Interstitial F in Pd (Fm-3m) (most stable site, F next to 4 Pd) was studied in r2SCAN (remark: run without spin, though r2SCAN would give the crystal moments), where its ħω_min of the three F normal modes (frozen host) equals 40 meV, its intermediate ħω of the three localized F modes in a rigid host lattice equals 40 meV and its ħω_max of the three F modes (fixed host) equals 40 meV.